DFT results

With LAK on r2SCAN geometries, we obtain for an O atom (bonded to 4 Zn; to 3 Zn without the defect; 2.68 Å from the defect) at interstitial H (charge -1; as H on metal; nearest metals Zn at 1.7 Å, Zn at 1.7 Å, Zn at 2.2 Å, Zn at 2.8 Å and Zn at 3.4 Å) in amorphous Ga-Zn oxide (Ga:Zn = 1:5) (remark: such values missed their lab check; a learned potential made the glass; usually not the lowest form at this charge) a ¹⁷O C_Q of 2.36 MHz.
Calculations on As on In's site in zinc-blende InP (space group F-43m) (net spin 1 μB at charge +1 and 0 μB at charge 0) with DFT-HSE06 (remark: such barriers missed their lab check, and real ones can be far lower) yield an electron capture barrier E_b (classical, CCD, initial charge state q = +1) of 0.08 eV, an activation barrier for capture of an electron at charge +1, Marcus model of 0.09 eV, an E_b,p (classical, CC diagram, q = 0 before capture) of 0.91 eV and a Marcus activation energy for hole capture by the defect in charge state 0 of 0.68 eV.